Crystal & Symmetry & Functional & Remark & Result \\
\hline
Y$_2$Si$_2$B & Amm2 & r²SCAN & - & E$_f$ -0.73 eV atom⁻¹ \\
YRhSb (10$\bar{1}$3) surface & P6$_3$mc & r²SCAN & perhaps lowered by a distortion & surface energy σ 1.11 J/m² \\